Simulation summary

With the study of a defect (r²SCAN, against HSE06's band edges), we obtain for beryllium substituting for silicon (BeSi) in KSi$_{2}$P$_{3}$ (space group C2/c) a defect formation energy at mid-gap under the most favorable growth conditions of 1.15 eV. Calculations on sodium substituting for germanium (NaGe) in Ge$_{4}$SeS$_{3}$ (space group P$\bar{1}$) with the study of a defect (r²SCAN+rVV10, against HSE06's band edges) yield a defect formation energy at mid-gap under the most favorable growth conditions of 0.15 eV.